Computed values

Within r2SCAN meta-GGA, AlO8RuSr4 (space group #65) is found to have a u_rms(Sr) along a at 298 K of 0.078 Å, an rms displacement of Sr along the b axis at 298 K of 0.066 Å, a root-mean-square displacement of strontium along the c axis at 298 K of 0.078 Å, a u_rms(Al) along a at 298 K of 0.060 Å, an rms displacement of Al along the b axis at 298 K of 0.066 Å and a root-mean-square displacement of aluminum along the c axis at 298 K of 0.060 Å. Within r2SCAN meta-GGA, BaGaLaO4 (space group #19) is found to have an elastic stiffness constant C44 of 48.9 GPa, an elastic stiffness constant C55 of 59.9 GPa and an elastic stiffness constant C66 of 32.6 GPa. Within HSE06 hybrid DFT, Cs2Hg3Ge2S8 (space group P-1) is found to have a high-frequency dielectric constant of 4.72, a real part of the refractive index of 2.17, an optical anisotropy Δn of 0.183, a sub-gap reflectivity R of 0.137 and an electronic polarizability of 55.1 Å³ per formula unit. BiCu2InSe4 (space group I-42m) was studied in r2SCAN+rVV10 (remark: without LO-TO splitting), where its top zone-centre optical mode equals 207 cm⁻¹. B3CrO9Sr3 (space group #148) was studied in r2SCAN+U, where its cV(298 K) equals 0.541 J g⁻¹ K⁻¹. Within HSE06 + spin-orbit coupling, CaSe6Sn5 (space group #12) is found to have a thermopower of the undoped material at room temperature assuming DOS-proportional scattering of 73 μV/K, a thermopower of the undoped material at 600 K assuming DOS-proportional scattering of 68 μV/K and a thermopower of the undoped material at 900 K assuming DOS-proportional scattering of 28 μV/K. Within r2SCAN + spin-orbit coupling, AgCdCuSiTe4 (space group #82) (remark: The undoped crystal's own electrons and holes change the coefficient by 10 μV/K or more up to 10¹⁸ per cm³ at 600 K and up to 10¹⁹ at 900 K, and the second set's often at heavier doping and lower temperature too. Those values, of which some even have their sign reversed, hang on the gap, and on giving electrons and holes the same relaxation time. r2SCAN usually makes a gap too narrow. HSE06 gives these bands a gap of 0.96 eV) is found to have a Seebeck coefficient S of the undoped material at room temperature of -558 μV/K, a Seebeck coefficient S of the undoped material at 600 K of -270 μV/K and a Seebeck coefficient S of the undoped material at 900 K of -179 μV/K. Within r2SCAN meta-GGA, Ca2LuRuO6 (space group P21/c) (at 300 K) is found to have a phonon frequency below which 50% of the heat is carried for a grain size of 100 nm of 74 cm⁻¹ and a phonon frequency below which 90% of the heat is carried for a grain size of 100 nm of 221 cm⁻¹. Ti3SiC2 (space group P63/mmc) was studied in r2SCAN meta-GGA, where its root-mean-square displacement of titanium along the c axis at 298 K equals 0.054 Å, its square root of the mean-square displacement (MSD) of Ti along an axis normal to c at 298 K equals 0.052 Å, its root-mean-square displacement of silicon along the c axis at 298 K equals 0.056 Å, its square root of the mean-square displacement (MSD) of Si along an axis normal to c at 298 K equals 0.111 Å, its root-mean-square displacement of carbon along the c axis at 298 K equals 0.062 Å and its square root of the mean-square displacement (MSD) of C along an axis normal to c at 298 K equals 0.057 Å. PScSe4 (space group #12) was studied in r2SCAN+rVV10, where its u_rms(Sc) along a at 298 K equals 0.104 Å, its rms displacement of Sc along the b axis at 298 K equals 0.111 Å, its root-mean-square displacement of scandium along the c axis at 298 K equals 0.140 Å, its u_rms(P) along a at 298 K equals 0.093 Å, its rms displacement of P along the b axis at 298 K equals 0.120 Å and its root-mean-square displacement of phosphorus along the c axis at 298 K equals 0.122 Å. LuCuO3 (space group Pnma) was studied in r2SCAN meta-GGA, where its percentage change in lattice constant a for a volume change of 1% equals 0.59, its Δb/b (%) per 1% ΔV/V equals 0.03 and its % change in c per 1% change in cell volume equals 0.38. Within r2SCAN meta-GGA, weberite-type Ho3O7Ta (at 300 K) is found to have a cubic anharmonicity of the forces at classical thermal amplitudes as a percentage of the harmonic term of 14, a percentage contribution of four-phonon processes to the scattering of heat-carrying phonons of 17 and a percentage of κ_lat carried by phonon coherences of 24. Mobile electrons in AgFSeSr (space group #129) was studied in HSE06 + spin-orbit coupling, where its thermopower at 900 K for a doping level of 1e+18 cm⁻³ equals -486 μV/K, its thermopower at 900 K for a doping level of 1e+19 cm⁻³ equals -291 μV/K and its thermopower at 900 K for a doping level of 1e+20 cm⁻³ equals -121 μV/K. CoFS (space group #10) (at 300 K) was studied in r2SCAN meta-GGA, where its κL equals 8.5 W/(m·K), its κL (isotopically pure) equals 8.5 W/(m·K), its phonon thermal conductivity κph in grains of size 100 nm equals 6.2 W/(m·K), its lattice thermal diffusivity equals 3.2 mm²/s, its CV per unit volume equals 2.69 MJ/(m³ K) and its heat-capacity-weighted anharmonic phonon linewidth as a percentage of frequency equals 1.6. Li2C2N8·2H2O (space group #2) was studied in r2SCAN+rVV10, where its average self-force constant of Li equals 79 N/m, its average self-force constant of C equals 846 N/m, its average self-force constant of O equals 519 N/m, its average self-force constant of N equals 610 N/m and its average self-force constant of H equals 238 N/m. Mobile electrons in Ba4Bi3O12Sb (space group #12) was studied in HSE06 + spin-orbit coupling, where its maximum S²σ/τ at room temperature equals 8.0 ×10¹⁰ W/(m K² s), its maximum S²σ/τ at 600 K equals 22 ×10¹⁰ W/(m K² s) and its maximum S²σ/τ at 900 K equals 30 ×10¹⁰ W/(m K² s). P-type carriers in Se4SiZn2 (space group #121) was studied in HSE06 + spin-orbit coupling, where its maximum S²σ/τ at room temperature equals 32 ×10¹⁰ W/(m K² s), its maximum S²σ/τ at 600 K equals 57 ×10¹⁰ W/(m K² s) and its maximum S²σ/τ at 900 K equals 62 ×10¹⁰ W/(m K² s). Within r2SCAN + spin-orbit coupling, p-type carriers in orthorhombic palladium diselenide (remark: The undoped crystal's own electrons and holes change the coefficient by 10 μV/K or more up to 10²⁰ per cm³ at 300 K, up to 10²⁰ at 600 K and up to 10²⁰ at 900 K, and the second set's often at heavier doping and lower temperature too. Those values, of which some even have their sign reversed, hang on the overlap, and on giving electrons and holes the same relaxation time. r2SCAN can close a real gap. HSE06 gives these bands a gap of 0.57 eV) is found to have a thermopower at 900 K for a doping level of 1e+18 cm⁻³ of -25 μV/K, a thermopower at 900 K for a doping level of 1e+19 cm⁻³ of -20 μV/K, a thermopower at 900 K for a doping level of 1e+20 cm⁻³ of 28 μV/K and a thermopower at 900 K for a doping level of 1e+21 cm⁻³ of 67 μV/K. CrO8RbS2 (space group #147) was studied in r2SCAN+U, where its Rb RMS displacement per axis at 0 K equals 0.054 Å, its Cr RMS displacement per axis at 0 K equals 0.039 Å, its S RMS displacement per axis at 0 K equals 0.041 Å and its O RMS displacement per axis at 0 K equals 0.061 Å. silver thioaluminate (AgAlS2) (space group #156) was studied in r2SCAN meta-GGA, where its static dielectric constant ε0 equals 25.1. Within HSE06 + spin-orbit coupling, GeInS3 (space group #12) is found to have a Seebeck coefficient S of the undoped material at 900 K of -540 μV/K. Hf3GeO8 (space group P-43m) was studied in r2SCAN meta-GGA, where its cV(298 K) equals 0.297 J g⁻¹ K⁻¹. Within HSE06 + spin-orbit coupling, BaSrMgP2 (space group Cmc21) is found to have a 900 K intrinsic carrier concentration of 2.7e+15 cm^-3. Mobile electrons in Au2BaGeS3Se (space group #1) was studied in HSE06 + spin-orbit coupling, where its maximum S²σ/τ at room temperature equals 4.3 ×10¹⁰ W/(m K² s), its maximum S²σ/τ at 600 K equals 13 ×10¹⁰ W/(m K² s) and its maximum S²σ/τ at 900 K equals 24 ×10¹⁰ W/(m K² s).